Computed values

crystal & case & theory & remark & result \\
\hline
amorphous Si3N4 with 4.3 F and 4.3 NH per nm² & etch step (*N)2SiF2 + H2O(g) → (*N)SiF2(OH) + *NH (H2O breaking the Si-N back bond; once the site has reacted with 1 HF), at a site where one Si atom starts bonded to F at 1.58, F at 1.58, N at 1.73, N at 1.74 Å, 1.16 nm² cell & r2SCAN+rVV10 & not checked against measurements; its edge-sharing tetrahedra may be unusually reactive; one patch of a glass that a learned potential made; one site of one small amorphous model; the surface is metastable, as it has a lower form & reaction energy from the separated reactants to the product -0.76 eV \\
amorphous SiO$_2$ with 4.1×10¹⁴ OH/cm² & reaction OH* + FC6H4NH2 → C6H5FN* + H2O, 1.45 nm² supercell & r2SCAN+rVV10 & not checked against measurements; one patch of a glass that a learned potential made; the slab has a lower form & ΔE, separated reactants → adsorbed products -0.39 eV; ΔE, separated reactants → separated products 0.11 eV; product desorption energy 0.51 eV \\
step in which adsorbed Al(CH$_3$)$_2$ and adsorbed ScBr$_3$ react to give adsorbed Al(CH$_3$)$_2$Br and adsorbed ScBr$_2$ on Al/Sc-terminated Al$_3$Sc(111) & - & r2SCAN+rVV10//rev-vdW-DF2 & this method puts whole depositions too far uphill & Δ$_r$E for separately adsorbed species 0.97 eV \\
hydroxylated monoclinic ZrO$_2$($\bar{1}$11) with 4.5 bridging OH/nm² & reaction O-H* + O-Zr(NEtMe)3* → (O)2Zr(NEtMe)2* + HNEtMe (later ligand exchange; following O-H* + Zr(NEtMe)4 → O-Zr(NEtMe)3* + HNEtMe; the grafted Zr is bonded to two O of the surface), 1.33 nm² surface cell & HSE06-D3(BJ)//r2SCAN+rVV10 & not checked against measurements & ΔE$_r$ at the best site identified, products at infinite separation 0.84 eV; reaction energy to the adsorbed products, before desorption 0.67 eV \\
bare Mo(110) surface & reaction Cl* + SiMe3* → SiMe3Cl (ligand's removal by a reducing agent's fragment; following SiMe3Cl → SiMe3* + Cl*; the grafted Si is bonded to three Mo of the surface), 1.12 nm² surface cell & RPBE//r2SCAN+rVV10 & not checked against measurements & overall reaction energy, products separated 0.82 eV; reaction energy to the adsorbed products, before desorption 1.15 eV; E$_{des}$ of the gaseous product -0.32 eV \\
bare Ru(0001) & reaction [C4H4S]* + Ru(tmm)(CO)3 → [C4H4S]Ru(tmm)(CO)2* + CO (Ru(tmm)(CO)3 = tricarbonyl(trimethylenemethane)ruthenium) at a full inhibitor layer of thiophene (bound by thiophene → C4H4S*; 2.5 per nm²), less one molecule per cell,, 1.57 nm² cell & rev-vdW-DF2//r2SCAN+rVV10 & not checked against measurements; other bonds change too & ΔE, separated reactants → adsorbed products -2.41 eV; ΔE, separated reactants → separated products -1.17 eV \\
bare Cu(111) & reaction SiH(NMe2)3 → SiH(NMe2)2* + NMe2* (SiH(NMe2)3 = tris(dimethylamino)silane), 0.88 nm² cell & optB88-vdW//r2SCAN+rVV10 & not checked against measurements & ΔE, separated reactants → adsorbed products -0.45 eV \\
reaction Ni(iPr-amd)2* → Ni(iPr-amd)* + iPr-amd* on Ni-terminated δ-Ni2Si(100) (axes b < a < c) & iPr-amd: N,N'-diisopropylacetamidinate & r2SCAN+rVV10//rev-vdW-DF2 & this method puts whole depositions too far uphill & Δ$_r$E for separately adsorbed species -1.83 eV \\